DFT results

[PBEsol] tetragonal MoRh2Cu (I4/mmm, No. 139), (100) surface plane, 7.7 Å film: density of states within about 0.2 eV of the Fermi level = 1.098 states/eV per atom
[LDA] Ti2CAs (R-3m): density of states within about 0.2 eV of the Fermi level = 0.699 states/eV per atom, mean Fermi velocity = 3.077 10⁵ m/s
[vdW-DF-cx] orthorhombic Nb4Ni (Fmmm, No. 69), (010) surface plane, 8.6 Å film: density of states within about 0.2 eV of the Fermi level = 1.102 states/eV per atom
[HSE06] MgYSc2Zn4 (R-3m), (10-10) surface, 5.4 Å film: density of states within about 0.2 eV of the Fermi level = 0.578 states/eV per atom
[LDA] tetragonal HfPd4Zn5 (P4/mmm, No. 123), (101) surface plane, 12.1 Å film: density of states within about 0.2 eV of the Fermi level = 0.427 states/eV per atom
[LDA] tetragonal Nb2In5 (P4/mbm, No. 127), (100) surface plane, 15.0 Å film: density of states within about 0.2 eV of the Fermi level = 0.684 states/eV per atom
[r²SCAN+rVV10] VB3 (C2/m), (001) surface, 5.5 Å film: density of states within about 0.2 eV of the Fermi level = 0.167 states/eV per atom
[r²SCAN] cubic CuPtSb (F-43m, No. 216), (110) surface plane, 8.6 Å film: density of states within about 0.2 eV of the Fermi level = 0.486 states/eV per atom